Computed values

formula, symmetry, system, theory, remark, result
V2N, P-31m, "one B atom captured by the N monovacancy, lowest in energy of the symmetry-distinct N sites, B–V coordination number 6", r2SCAN, "rough, from a coarse k-mesh", relaxation volume 3.1 Å^3
elementary step Si3H8* → SiH3SiHSiH3* + H* on tetragonal MoSi2(112) (Si termination) with N(CH3)2 pre-adsorbed at 4.0 per nm², -, slab cell with a surface area of 1.24 nm², harmonic transition-state theory on RPBE//rev-vdW-DF2, -, "300 °C reverse rate constant per site at unit coverages, log10(k/s⁻¹) 3.0; decadic logarithm of the reactive sticking coefficient at 300 °C in the absence of blocking by the layer -28.5"
a free-standing (101) film of 8 cation layers cut from polar orthorhombic (Pca21) Hf0.5Zr0.5O2, -, "polar axis c, Hf and Zr in alternate planes, with 3 NH3 taken up on each face per 37 Å² cell", one-shot HSE06 on r2SCAN+rVV10 orbitals and geometries, not checked against measurements; includes the effect of the field from its faces' net charge; it may have no barrier to the lower form; only metastable, "slab energy in excess of the bulk crystal and free NH3 at 0 K, divided by the total area of both surfaces 0.651 J/m²; total energy referenced to the bulk monoclinic (P21/c) crystal and isolated NH3 molecules at T = 0 K 253.1 meV per cation"
an O vacancy with added H and F near the interface of amorphous SiO2 on amorphous InGaZnO4, -, 1.2 Å into the amorphous InGaZnO4 from interface 2, TASK, one site in one model; the glass itself may hold the carrier; the same calculation in HSE06 missed its lab check, +2/0 trap level above the valence band edge of amorphous InGaZnO4 2.10 eV
wurtzite AlN, -, "B–vacancy complex (BAl–VN), charge +2, spin 1/2, about Cs symmetry, nucleus: N with 4 Al at 1.83 to 1.93 Å, 3.12 Å from the atom with the most spin, mean of 2 alike", r2SCAN on HSE06 geometries, in a test radical the isotropic part was over 25% off the all-electron value, ¹⁴N isotropic hyperfine coupling constant 5.82 MHz; ¹⁴N anisotropic hyperfine constant b (A∥ = a + 2b) 1.55 MHz
metal-insulator-metal stack of monoclinic (001) HfO2 with (111) TiN electrodes, -, O atom (bonded to 3 Hf at 2.05 to 2.11 Å; 2.5 Å from the defect's centre; 3.3 Å into the monoclinic HfO2(001) from the electrode's outer plane) at interstitial O (0.9 Å outside the electrode's outer plane) in a stack, r2SCAN ΔSCF, atoms' shifts narrowly missed their lab check; one small model of the interface; the shift's zero is unsure by a few tenths of an eV, ΔBE(O 1s) vs. the defect-free m-HfO2(001) mean at 3–5.5 Å from the metal -0.21 eV
amorphous indium gallium zinc oxide with an atomic ratio of In:Ga:Zn = 5:1:6, -, "O atom (bonded to 2 In and 2 Zn at 1.99 to 2.27 Å), pristine structure from quench run 7", LAK on r2SCAN geometries, such values missed their lab check; a learned potential made the glass, C_Q (e²qQ/h) of ¹⁷O -2.96 MHz
Si4O5N2 (amorphous), -, "reaction Si-O + HBr → Si-Br + H-O of one molecule with one Si-O bond, attack on Si bonded to 2 O and 2 N, cleaving one 1.62 Å bond to O that bridges 2 Si at 132°, site chosen for low TS energy", transition-state theory on r2SCAN+rVV10, not checked against measurements; a learned potential made the glass; may be several orders of magnitude too high; the attacked bond doesn't fully break; no tunnelling or back reaction, "log10(k/s⁻¹) at 25 °C, with the molecule already next to the bond -4.2; log₁₀ of the pseudo-first-order rate constant per bond in s⁻¹, in equilibrium with gas at 1 bar and 25 °C -5.3"
a-AlOF, -, "ligand transfer F* + AlCl3 → Cl* + AlFCl2, which hands Cl to a top Al atom (originally bonded to 4 F and 2 O), 1.39 nm² slab cell", ωB97M-V//r2SCAN+rVV10, r2SCAN+rVV10 missed its lab check on barriers; a higher saddle may lie on the way; a more strongly bound state lies off this path; one site of one small amorphous model; the saddle covers only part of the step; the saddle may be that of another motion; the starting site has a lower form, "overall energy barrier, desorption included (largest energy rise from any state to any later state) 1.83 eV"
adsorbate-free Mo(110), -, "band of the Mo-O stretch of O bonded to C and three Mo (the higher in wavenumber of 2 such; one mode per cell) at the reacting site before the step OMe* → O* + CH3* (earlier: OMe is adsorbed alone), 1.1 nm² per periodic cell", PBEsol, such values missed their lab check in r2SCAN+rVV10, ω_harm 388 cm-1
5-atom copper cluster adsorbed on θ-TaN(0001) whose next N sites are all filled by NH, -, not reacted with the substrate, PBEsol, the same calculation in r2SCAN+rVV10 missed its lab check; rests on an intact structure that is metastable against reacting with the surface; an idealized termination; the flat form isn't level, energy change on going from the flat-lying to the heaped or upright form -0.57 eV
Si(110) covered with hydrogen except at the reacting site, -, "band of the scissor of BH2 bonded to two Ge (one mode per cell) at the reacting site after the step B2H6(g) → BH3* + BH3(g) (at two bonded surface atoms (bare Ge and bare Ge)), 1.3 nm² per periodic cell", r2SCAN+rVV10, not checked against measurements; the product may have lower forms, surface-normal component of the infrared intensity per cell 32 km/mol
"cation–anion codoped Pca2₁ Hf0.5Zr0.5O2 (Sc on 6.25% of cation sites, H on 3.12% of anion sites)", -, "zero stress, single Hf15Zr15Sc2O62H2 SQS, single domain, axis 1 ∥ long axis, axis 3 ∥ P (fluorite reference)", LDA, not checked against measurements, "piezoelectric coefficient d33 -2.7 pm/V; piezoelectric coefficient d31 -0.9 pm/V; piezoelectric coefficient d32 -2.4 pm/V; piezoelectric coefficient d15 -1.7 pm/V; piezoelectric coefficient d24 7.6 pm/V; thin-film piezoelectric coefficient d33,f along c, substrate-clamped -3.80 pm/V"
bare β-Si3N4(0001), -, "C atom (in C4F5; bonded to F and 2 C; one of 2 alike) of reacted octafluorocyclobutane (split into C4F5 (on N and Si) and 3 × F (on Si)), coverage 0.67 per nm²", HSE06 ΔSCF on r2SCAN+rVV10 geometries, "not checked against measurements; the surface is metastable, as it has a lower form; other products may be lower; less sure, as electrons probably drifted into a level that the hole pulls down", core-level C 1s binding-energy shift (relative to C bonded to 2 F and 2 C in gaseous C4F8) -3.29 eV
oxygen vacancy with added hydrogen near the interface between HfO2 and (001) silicon, -, "a-HfO2, 1.1 Å from interface 1 = upper Si(001) surface in contact with HfO2", HSE06, one site in one model; shallow levels aren't counted; includes a wider rearrangement of the stack; its depth differs with its charge, equilibrium charge state at EF = E_VBM of Si 1 e; equilibrium defect charge for the Fermi level at EC of Si -1 e
"hydroxylated α-cristobalite SiO2(101) (single silanols, 4.9 OH/nm²)", -, "surface O atom (bonded to H and Si, and to Zr of the adsorbate; 0.1 Å above the adsorbate-free surface's top heavy atom) beside intact adsorbed Zr(OEt)4, surface concentration Γ = 0.61 nm⁻²", HSE06 ΔSCF on r2SCAN+rVV10 geometries, "its lab check passed, but had no case like this", "O 1s binding energy (referenced to the vacuum level of the adsorbate-free surface, calibrated to one measured line) 538.70 eV; O 1s chemical shift referenced to the substrate's own O 1s line 0.75 eV"